[vdW-DF-C09] Mo4Pd7Pt (C2, No. 5) (remark: doubtful: it includes the strain energy of another functional's geometry): mixing energy relative to MoPt2 and MoPd2 in the Immm structure = -6.728 meV per atom